Calculated properties

MgMn2Te4 (space group I4_1/amd) by HSE06 => density of electronic states g(E) within roughly 0.4 eV on either side of the Fermi level 0.323 states/eV per atom, spin polarization near the Fermi level 96.81 %, highest spin moment of any atom 4.438 μB
Hf3MoC2Si2 (space group P3m1) by GGA-PBEsol => density of electronic states g(E) within roughly 0.4 eV on either side of the Fermi level 0.300 states/eV per atom
LaNi2Al3 (space group P6/mmm), neutral nickel antisite on the aluminum site (Ni_Al), cell size N_atoms = 36 by GGA-PBEsol => density of electronic states g(E) within roughly 0.4 eV on either side of the Fermi level 0.679 states/eV per atom
WMoCuAl9 (space group P312), neutral molybdenum antisite on the aluminum site (Mo_Al) (site 2 of 4), cell size N_atoms = 36 by SOGGA11 => density of electronic states g(E) within roughly 0.4 eV on either side of the Fermi level 0.407 states/eV per atom
V2MoGe2 (space group P4/mbm) by GGA-PBEsol => density of electronic states g(E) within roughly 0.4 eV on either side of the Fermi level 0.912 states/eV per atom, arithmetic mean of the Voigt and Reuss shear moduli 91.66 GPa, Young's modulus (Voigt–Reuss–Hill average) 237.8 GPa, C11 312.7 GPa, C12 179.4 GPa, C13 138.2 GPa
Sc8As4S3 (space group C2/m) by LDA => density of electronic states g(E) within roughly 0.4 eV on either side of the Fermi level 0.435 states/eV per atom
Pd10ZnAg (space group C2/m) by HISS => density of electronic states g(E) within roughly 0.4 eV on either side of the Fermi level 0.704 states/eV per atom, energy relative to the composition-weighted average of Pd5Zn and Pd5Ag in their C2/m forms -4.326 meV per atom
PtAu (space group P63/mmc), neutral Au-on-Pt antisite, 48-atom cell by GGA-PBEsol => density of electronic states g(E) within roughly 0.4 eV on either side of the Fermi level 0.684 states/eV per atom
Pd2Te3 (space group R-3c), iodine-for-tellurium substitution (I_Te), 1-in-18 replacement by optB88-vdW => density of electronic states g(E) within roughly 0.4 eV on either side of the Fermi level 0.536 states/eV per atom
RuO2 (space group Pa-3), Se substituting for Ru, 12.5% Se by r²SCAN => density of electronic states g(E) within roughly 0.4 eV on either side of the Fermi level 0.522 states/eV per atom
BaLaPd2Sb2 (space group P-3m1), neutral barium antisite on the lanthanum site (Ba_La), cell size N_atoms = 24 by HSE06 (remark: doubtful) => density of electronic states g(E) within roughly 0.4 eV on either side of the Fermi level 0.300 states/eV per atom
NaInGe (space group F-43m), cadmium-for-sodium substitution (Cd_Na), 1-in-8 replacement by r2SCAN+SOC => density of electronic states g(E) within roughly 0.4 eV on either side of the Fermi level 0.137 states/eV per atom
La2RhAu3Zn4 (space group P-4m2), neutral rhodium antisite on the gold site (Rh_Au) (5-fold site), cell size N_atoms = 30 by r²SCAN => density of electronic states g(E) within roughly 0.4 eV on either side of the Fermi level 0.565 states/eV per atom
La26As13Te11Br2 (space group P1), close pair by GGA-PBEsol => density of electronic states g(E) within roughly 0.4 eV on either side of the Fermi level 0.509 states/eV per atom, binding energy Eb of the defect pair (negative for attraction) 0.041 eV
Ti3In (space group Fm-3m), neutral indium antisite on the titanium site (In_Ti) (next to 4 In and 4 Ti), cell size N_atoms = 32 by r2SCAN+rVV10 => density of electronic states g(E) within roughly 0.4 eV on either side of the Fermi level 0.832 states/eV per atom, spin polarization near the Fermi level -17.13 %, highest spin moment of any atom 1.585 μB
Pt8Cu3AgGa4 (space group Immm) by r²SCAN => density of electronic states g(E) within roughly 0.4 eV on either side of the Fermi level 0.249 states/eV per atom, energy relative to the composition-weighted average of Pt2CuGa and Pt2AgGa in their I4/mmm forms 0.737 meV per atom
Sc8Co6GaGe (space group I4/mmm) by r²SCAN => density of electronic states g(E) within roughly 0.4 eV on either side of the Fermi level 0.354 states/eV per atom, spin polarization near the Fermi level 21.40 %, highest spin moment of any atom 1.194 μB
Mg15Y (space group P-6m2) by MS-PBEl => density of electronic states g(E) within roughly 0.4 eV on either side of the Fermi level 0.466 states/eV per atom
Zr5AlSb3 (space group P63/mcm) by HISS => density of electronic states g(E) within roughly 0.4 eV on either side of the Fermi level 0.343 states/eV per atom
Sc5Ga3 (space group C2/m) by MS0 => density of electronic states g(E) within roughly 0.4 eV on either side of the Fermi level 0.794 states/eV per atom
ordered Sn1.5Si5.5C (space group P3m1) by N12 => density of electronic states g(E) within roughly 0.4 eV on either side of the Fermi level 0.124 states/eV per atom
Cu14ZnGe (space group Amm2), neutral copper monovacancy (V_Cu) (site 3 of 7), cell size N_atoms = 48 by LDA => density of electronic states g(E) within roughly 0.4 eV on either side of the Fermi level 0.298 states/eV per atom
HfTa3N6 (space group P2_1/m), neutral nitrogen monovacancy (V_N) (site 5 of 6), cell size N_atoms = 40 by r2SCAN+SOC => density of electronic states g(E) within roughly 0.4 eV on either side of the Fermi level 0.207 states/eV per atom
MgSn3 (space group I4/mmm) by AM05 => density of electronic states g(E) within roughly 0.4 eV on either side of the Fermi level 0.499 states/eV per atom